Computed values

compound & symmetry & system & experiment & method & remark & K0 [GPa] \\
\hline
Zr3GaC & Pm-3m & - & - & r2SCAN & - & 143 \\
intermetallic MnIr2In4 & R-3m, no. 166 & - & - & r2SCAN & not the ground state & 131 \\
intermetallic Mo8Ni & I4/mmm, no. 139 & - & - & PBEsol & - & 267 \\
intermetallic Ti4ZrFe5 & P4/mmm, no. 123 & - & - & PBEsol & - & 201 \\
ScZrTaO6 & P-31c & on the lattice of ScTiTaO6 & - & PBEsol & - & 234 \\
Y2SbO2 & I4/mmm, no. 139 & - & - & SevenNet-l3i5 (machine-learned potential) & - & 75 \\
Ta6GeSb & Pm-3, no. 200 & - & - & PBEsol & - & 203 \\
Cd4SnS4Te & R3m, no. 160 & - & - & MACE-MPA-0 (machine-learned potential) & - & 58 \\
CsRbCa2P2 (cesium rubidium calcium phosphide) & P4mm, no. 99 & - & - & PET-OMat-S (machine-learned potential) & - & 22 \\
Pd5Ag2S (palladium silver sulfide) & I4mm, no. 107 & - & - & PET-OMat-S (machine-learned potential) & - & 111 \\
intermetallic ZrFePd2 & I4/mmm, no. 139 & - & - & HSE06 & - & 150 \\
intermetallic MoFe4Au & F-43m, no. 216 & - & - & EAM (force field) & - & 200 \\
intermetallic CoCu & Pmma, no. 51 & at p = 20 GPa & - & EAM (force field) & - & 242 \\
SiGe & P3m1, no. 156 & - & - & r2SCAN & - & 84 \\
Fe2GaC (iron gallium carbide) & P-6m2, no. 187 & - & - & PBEsol & - & 206 \\
SnGe7 (tin germanide) & P-4m2, no. 115 & - & - & GFN1-xTB (tight binding) & - & 69 \\
intermetallic Rh2Cu7 & Fmmm, no. 69 & - & - & SevenNet-l3i5 (machine-learned potential) & - & 158 \\
intermetallic PdZn2 & C2/m, no. 12 & - & - & MACE-MPA-0 (machine-learned potential) & - & 102 \\
SrTiV2O8 & P-3m1 & - & - & PET-MAD-S 1.6+D3(BJ) (machine-learned potential) & - & 80 \\
Sn4PbTe5 (tin lead telluride) & I4/m, no. 87 & - & - & PET-OMAD-S (machine-learned potential) & - & 45 \\
Pb3Nb2ZrO9 (lead niobium zirconium oxide) & P-3m1, no. 164 & - & - & MACE-MPA-0 (machine-learned potential) & - & 151 \\
Y3AuIn5 & P-62m & - & - & MACE-MPA-0 (machine-learned potential) & - & 58 \\
intermetallic CoNiCu6 & P4/mmm, no. 123 & - & - & PET-OMat-S (machine-learned potential) & - & 154 \\
Li2HgSnS2Se2 & Fmm2, no. 42 & - & - & LDA & - & 41 \\
ThCuSbO & P4/nmm, no. 129 & - & - & MACE-MPA-0 (machine-learned potential) & - & 104 \\
Cd2Zn4S5Se & P3m1, no. 156 & - & - & Stillinger-Weber (force field) & - & 81 \\
LuZrSbO6 & P312, no. 149 & fixed LaZrSbO6 cell & - & SevenNet-l3i5 (machine-learned potential) & - & 86 \\
intermetallic VCrIr6 & P4/mmm, no. 123 & - & - & PBEsol & - & 350 \\
intermetallic Y2Pt2In & P4/mbm, no. 127 & - & - & SevenNet-l3i5 (machine-learned potential) & - & 95 \\
Hf6AlGa2N3 (hafnium aluminum gallium nitride) & C2/m, no. 12 & - & - & PET-MAD-S 1.6 (machine-learned potential) & - & 146 \\
zirconium & Fm-3m, no. 225 & - & Zr (hcp, P63/mmc): bulk modulus 95.3 GPa (298 K, self-consistent average of single-crystal elastic constants) & r2SCAN & - & 90 \\
BeCd6Te7 (beryllium cadmium telluride) & R3, no. 146 & fixed BeHg6Te7 cell & - & PET-OMAD-S (machine-learned potential) & - & 41 \\